Calculated properties

Ba2Zr7O16 [#148], (11-26) face / r2SCAN / surface energy per unit area 1.10 J/m^2
Lu12Sb3AsO28 [#12], (30-1) face / r2SCAN / surface energy per unit area 1.07 J/m^2